Q: What does rVV10 give for a freestanding sheet of PbGeSe<sub>2</sub>Te?
A: The a-axis length is 3.962 Å, the average nearest-neighbor distance ⟨d<sub>NN</sub>⟩ is 2.799 Å and the vertical height h between the lowest and highest atoms is 7.802 Å.

Q: What does r2SCAN+D3(BJ) give for HfTiSe<sub>2</sub>Te<sub>2</sub> (space group P3m1)?
A: The a-axis length is 3.759 Å, the lattice constant c is 12.87 Å, the density ρ is 6.747 g/cm³, the average nearest-neighbor distance ⟨d<sub>NN</sub>⟩ is 2.676 Å and the average distance between Te and its 3 nearest neighbours is 2.833 Å.